Ni₂Pt, thin film exposing the (010) face, ≈11 Å thick, Ni → Co substitution at the outermost Ni sites
functional: PBEsol
density of states within about 0.2 eV of the Fermi energy: 1.484 states/eV per atom
degree of spin polarisation around EF: -66.40 %
largest local spin magnetic moment μ_spin: 2.024 μB

ClI₄Rb₅ [#71]
functional: PBEsol
calculated direct gap Eg,dir: 3.779 eV